Task: estimate the MS0 result for orthorhombic Ga3InAs2Sb2 (space group No. 38).
Answer: volume 27 Å³ per atom

Task: estimate the PET-MAD-S 1.6 (machine-learned potential) result for orthorhombic GaAlZn4Ba2Ge2 (space group No. 38) (same cell size and shape as Ba2Zn4AlGaSn2).
Answer: lowest optical phonon at the zone centre (negative if imaginary) 37.34 cm⁻¹